crystal; space group; case; functional; Ead of H using RPBE [eV]
Zn2MgCa2; No. 71; (001) surface plane; RPBE; -0.29